First-principles data

| Compound | System | Method | Average Born effective charge of Sn [e] | Average Born effective charge of Zr [e] | Average Born effective charge of O [e] |
|---|---|---|---|---|---|
| polar orthorhombic ZrO2 with Sn substituting for 6.25% of the cations | (111) film at -2% biaxial strain, one quasi-random Zr30Sn2O64 cell | r²SCAN+rVV10 | 4.64 | 5.36 | -2.66 |